Calculated properties

According to harmonic transition-state theory on RPBE//rev-vdW-DF2, the reaction CH3C(O)2CHC(CH)O* → CH3C(O)2CC(CH)O* + H* on Ru(10-15) has a log10 k_f(200 °C) in s⁻¹ of 7.0, a log10 k_f(300 °C) in s⁻¹ of 8.1, a log10 k_f(400 °C) in s⁻¹ of 8.9 and a log₁₀(k_−1/s⁻¹), reverse step, per site with θ = 1 for each reacting adsorbate, T = 300 °C of 5.6.

At the harmonic transition-state theory on rev-vdW-DF2 level, the reaction SiOC(CF3)(CHC(CF3)(O))* → hfac* + Si* on Rh(111) (hfac: hexafluoroacetylacetonate) (remark: this method missed its lab check on barriers) shows a log10 k_f(200 °C) in s⁻¹ of 5.9, a log10 k_f(300 °C) in s⁻¹ of 7.2, a log10 k_f(400 °C) in s⁻¹ of 8.0 and a log₁₀(k_−1/s⁻¹), reverse step, per site with θ = 1 for each reacting adsorbate, T = 300 °C of 9.5.

According to harmonic transition-state theory on RPBE//rev-vdW-DF2, the elementary step CHNH* + * → CNH* + H* on Mo(110) has a log10 k_f(200 °C) in s⁻¹ of 2.8, a log10 k_f(300 °C) in s⁻¹ of 4.7, a log10 k_f(400 °C) in s⁻¹ of 6.0 and a log₁₀(k_−1/s⁻¹), reverse step, per site with θ = 1 for each reacting adsorbate, T = 300 °C of 3.6.

According to harmonic transition-state theory on r²SCAN+rVV10//rev-vdW-DF2, the elementary step Ir(CH2CHCH2)2* + * → Ir(CH2CHCH2)(CH2CCH2)* + H* on Ir(111) (remark: the same calculation in rev-vdW-DF2 missed its lab check on barriers; the barrier may be far too high, as the path may not begin at the reactant's lowest pose) has a log10 k_f(200 °C) in s⁻¹ of 9.0, a log10 k_f(300 °C) in s⁻¹ of 9.8, a log10 k_f(400 °C) in s⁻¹ of 10.3 and a log₁₀(k_−1/s⁻¹), reverse step, per site with θ = 1 for each reacting adsorbate, T = 300 °C of 5.8.